Calculated properties

Calculations on Ti2NiPdCu2Al2 (P-4m2) with r2SCAN meta-GGA yield a resistivity times mean free path along worst axis of 18.4 ×10⁻¹⁶ Ω m².

Calculations on Pr2Ni12P7 (P-6) with r2SCAN meta-GGA yield a width of hyperbolic range of 0.00 eV and a mean interband ε2 from 800 to 2500 nm of 44.

With r2SCAN+rVV10, we obtain for BaGd2Cl8 (C2/m) a volume of 25 Å³/atom.

With r2SCAN meta-GGA, we obtain for NaVIO6 (P312) a quadrupole coupling size (V) of 10.3 MHz, a highest NQR line (V) of 2.17 MHz, a field gradient Vzz (I) of 2.90 ×10²¹ V/m², a field gradient's asymmetry (I) of 0.78, a quadrupole coupling size (I) of 48.2 MHz and a highest NQR line (I) of 13.2 MHz.